Within r²SCAN, KAcCr2O8 (space group P-3m1) is found to have an average QTAIM charge of K of 0.90 e, an average QTAIM charge of Cr of 2.21 e, an average QTAIM charge of Ac of 2.43 e and an average QTAIM charge of O of -0.97 e. Within r²SCAN, Cu2S (copper(I) sulfide) (space group P21) is found to have an average QTAIM charge of Cu of 0.39 e and an average QTAIM charge of S of -0.78 e. Within r2SCAN+rVV10, AgAuAl2Te4 (space group I-4) is found to have an average QTAIM charge of Ag of 0.15 e, an average QTAIM charge of Au of -0.22 e, an average QTAIM charge of Al of 1.98 e and an average QTAIM charge of Te of -0.97 e. Within r2SCAN+rVV10, BaLa2Sb2 (space group P4/mbm) is found to have an average QTAIM charge of Ba of 0.78 e, an average QTAIM charge of La of 1.32 e and an average QTAIM charge of Sb of -1.71 e. Within r²SCAN, Mg3Au4Ga2 (space group C2/m) is found to have an average QTAIM charge of Mg of 1.62 e, an average QTAIM charge of Au of -1.41 e and an average QTAIM charge of Ga of 0.38 e. Within r2SCAN+rVV10, RbAl(NH2)4 (space group P4/n) is found to have an average QTAIM charge of Rb of 0.84 e, an average QTAIM charge of Al of 2.52 e, an average QTAIM charge of N of -1.57 e and an average QTAIM charge of H of 0.36 e. Ba4SbP2 (space group I-42d) was studied in r2SCAN+rVV10, where its average QTAIM charge of Ba equals 1.27 e, its average QTAIM charge of Sb equals -1.59 e and its average QTAIM charge of P equals -1.75 e. K2Mg2InCl7 (space group I4/mmm) was studied in r2SCAN+rVV10, where its average QTAIM charge of K equals 0.88 e, its average QTAIM charge of Mg equals 1.74 e, its average QTAIM charge of In equals 0.84 e and its average QTAIM charge of Cl equals -0.87 e. NiZr6Cl15 (space group Im-3m) was studied in r²SCAN, where its average QTAIM charge of Ni equals -2.17 e, its average QTAIM charge of Zr equals 2.06 e and its average QTAIM charge of Cl equals -0.68 e. Within r²SCAN, BaAu11Sn (space group C2/m) is found to have an average QTAIM charge of Ba of 1.41 e, an average QTAIM charge of Au of -0.21 e and an average QTAIM charge of Sn of 0.86 e. Within r²SCAN, Ba2SmReO6 (space group Fm-3m) is found to have an average QTAIM charge of Ba of 1.58 e, an average QTAIM charge of Sm of 2.11 e, an average QTAIM charge of Re of 2.59 e and an average QTAIM charge of O of -1.31 e. Co6AlGe (space group P4/mmm) was studied in r²SCAN, where its average QTAIM charge of Co equals -0.29 e, its average QTAIM charge of Al equals 1.87 e and its average QTAIM charge of Ge equals -0.10 e. C24H16F4N2O4 (space group P-1) was studied in r2SCAN+rVV10, where its average QTAIM charge of C equals 0.33 e, its average QTAIM charge of H equals 0.16 e, its average QTAIM charge of O equals -1.24 e, its average QTAIM charge of N equals -1.34 e and its average QTAIM charge of F equals -0.68 e. Within r²SCAN, Ag5TeO4 (space group C2/m) is found to have an average QTAIM charge of Ag of 0.28 e, an average QTAIM charge of Te of 3.27 e and an average QTAIM charge of O of -1.17 e. Sn7F16 (space group C2/c) was studied in r2SCAN+rVV10, where its average QTAIM charge of Sn equals 1.80 e and its average QTAIM charge of F equals -0.79 e. Within r²SCAN, Tl4UO2(CO3)3 (space group C2/c) is found to have an average QTAIM charge of Tl of 0.84 e, an average QTAIM charge of U of 3.01 e, an average QTAIM charge of C of 2.33 e and an average QTAIM charge of O of -1.22 e. Ag5SeF4 (space group I4/m) was studied in r²SCAN, where its average QTAIM charge of Ag equals 0.69 e, its average QTAIM charge of Se equals -0.43 e and its average QTAIM charge of F equals -0.76 e. CoCr4Te8 (space group P-3m1) was studied in r²SCAN, where its average QTAIM charge of Co equals 0.23 e, its average QTAIM charge of Cr equals 0.98 e and its average QTAIM charge of Te equals -0.52 e. Na2HgIn2Cl6 (space group C2/m) was studied in r2SCAN+rVV10, where its average QTAIM charge of Na equals 0.89 e, its average QTAIM charge of Hg equals 0.03 e, its average QTAIM charge of In equals 1.18 e and its average QTAIM charge of Cl equals -0.69 e. Within r2SCAN+U+rVV10, ScCrO2Cl2 (space group Pmm2) is found to have an average QTAIM charge of Sc of 2.06 e, an average QTAIM charge of Cr of 1.80 e, an average QTAIM charge of O of -1.30 e and an average QTAIM charge of Cl of -0.63 e. La4Pt2Au3 (space group P-3m1) was studied in r²SCAN, where its average QTAIM charge of La equals 1.49 e, its average QTAIM charge of Pt equals -1.52 e and its average QTAIM charge of Au equals -0.98 e. Within r2SCAN+rVV10, Na3HoCl6 (space group P21/c) is found to have an average QTAIM charge of Na of 0.89 e, an average QTAIM charge of Ho of 2.13 e and an average QTAIM charge of Cl of -0.80 e. Within r²SCAN, HfTaN (space group P3m1) is found to have an average QTAIM charge of Hf of 1.49 e, an average QTAIM charge of Ta of 0.40 e and an average QTAIM charge of N of -1.89 e. Ca3AlAs3 (space group Pnma) was studied in r²SCAN, where its average QTAIM charge of Ca equals 1.43 e, its average QTAIM charge of Al equals 1.92 e and its average QTAIM charge of As equals -2.07 e. Within r²SCAN, Na3BeAlSi2O8 (space group P21212) is found to have an average QTAIM charge of Na of 0.88 e, an average QTAIM charge of Be of 1.77 e, an average QTAIM charge of Al of 2.58 e, an average QTAIM charge of Si of 3.32 e and an average QTAIM charge of O of -1.71 e. Within r2SCAN+rVV10, K2PdBr4F2 (space group C2/m) is found to have an average QTAIM charge of K of 0.87 e, an average QTAIM charge of Pd of 1.10 e, an average QTAIM charge of Br of -0.39 e and an average QTAIM charge of F of -0.64 e. Y3Ag3HfSe8 (space group R-3m) was studied in r2SCAN+rVV10, where its average QTAIM charge of Ag equals 0.44 e, its average QTAIM charge of Y equals 1.95 e, its average QTAIM charge of Hf equals 2.15 e and its average QTAIM charge of Se equals -1.17 e. C18H54B2P2Si4 (space group P-1) was studied in r2SCAN+rVV10, where its average QTAIM charge of Si equals 2.90 e, its average QTAIM charge of B equals 1.72 e, its average QTAIM charge of C equals -0.89 e, its average QTAIM charge of P equals 1.67 e and its average QTAIM charge of H equals -0.04 e. Within r2SCAN+rVV10, Tl2GeAs2Te6 (space group P-3) is found to have an average QTAIM charge of Tl of 0.47 e, an average QTAIM charge of Ge of 0.53 e, an average QTAIM charge of As of 0.03 e and an average QTAIM charge of Te of -0.26 e. LiSr3FeO6 (space group R-3c) was studied in r2SCAN+U, where its average QTAIM charge of Li equals 0.90 e, its average QTAIM charge of Sr equals 1.59 e, its average QTAIM charge of Fe equals 1.96 e and its average QTAIM charge of O equals -1.27 e. Mn2RhIr (space group I4/mmm) was studied in r²SCAN, where its average QTAIM charge of Mn equals 0.80 e, its average QTAIM charge of Rh equals -0.58 e and its average QTAIM charge of Ir equals -1.02 e. TlPt3O4 (space group Fm-3m) was studied in r²SCAN, where its average QTAIM charge of Tl equals 1.02 e, its average QTAIM charge of Pt equals 0.91 e and its average QTAIM charge of O equals -0.93 e.